Calculated properties

Sn3GeO6 (space group R3) by MACE-MPA-0 (machine-learned potential) (remark: doubtful: it includes the strain energy of another functional's geometry) => mixing energy relative to Sn<sub>2</sub>O<sub>3</sub> and Ge<sub>2</sub>O<sub>3</sub> in the R-3 structure 46.40 meV per atom
SnGeO<sub>3</sub> (space group R-3) by r²SCAN+rVV10 (remark: doubtful: two programs disagree under rev-vdW-DF2) => mixing energy relative to Sn<sub>2</sub>O<sub>3</sub> and Ge<sub>2</sub>O<sub>3</sub> in the R-3 structure 92.42 meV per atom